Task: estimate the PBEsol+D3(BJ) result for a free-standing 2D crystal of antimony telluride (R$\bar{3}$m) (1-layer-thick film).
Answer: ionization potential (IP) 4.79 eV

Q: What does SCAN give for a rhombohedral germanium telluride(11$\bar{2}$0) slab (12.5 Å thick film)?
A: The ionization potential (IP) is 4.75 eV.

Task: estimate the PBEsol result for a body-centered tetragonal zinc oxide(100) slab (11.0 Å thick film).
Answer: ionization potential (IP) 5.69 eV
Experiment gives ZnO (P63mc) an ionisation energy of 7.92 eV.

Task: estimate the LDA result for an In$_{2}$Al$_{3}$P$_{2}$As$_{3}$(11$\bar{2}$0) slab (R3m) (6.1 Å thick film).
Answer: ionization potential (IP) 5.47 eV

Q: What does LDA give for the (10-10) surface of hexagonal diamond Si (P63/mmc) (10.0 Å film, hydrogen-capped)?
A: The ionization potential (IP) is 4.54 eV.

Task: estimate the PBEsol result for the (010) surface plane of NaAgCo$_{2}$O$_{4}$ (sodium silver cobalt oxide) (C2/m) (5.7 Å thick film).
Answer: ionization potential (IP) 3.75 eV

Task: estimate the r²SCAN result for a GeSnSSe(11$\bar{2}$0) slab (R3m) (8.0 Å thick film).
Answer: ionization potential (IP) 4.94 eV

Task: estimate the r2SCAN+D3(BJ) result for a free-standing 2D crystal of BiSbSe$_{2}$Te (R3m) (2 layers thick).
Answer: ionization potential (IP) 5.59 eV

Task: estimate the PBEsol result for a Si$_{3}$C$_{2}$Ge(100) slab (Imm2) (6.2 Å thick film).
Answer: ionization potential (IP) 5.18 eV

Q: What does PBEsol give for a neutral Hf vacancy (next to 1 S and 5 Se) in a sheet of HfSSe (27-atom cell) (remark: doubtful)?
A: The ionization potential (IP) is 5.93 eV.

Q: What does PBE give for the (010) surface of TiGeO4 (Cmmm) (9.8 Å film)?
A: The ionization potential (IP) is 7.44 eV.

Q: What does PBEsol give for a free-standing 2D crystal of WMo$_{2}$S$_{6}$ (tungsten molybdenum sulfide)?
A: The ionization potential (IP) is 5.89 eV.